First-principles data

Calculations on Cd2OS [Cm, No. 8] with HSE06 with spin–orbit coupling yield a number density of carriers of each sign without doping at 900 K of 3.2e+16 cm⁻³.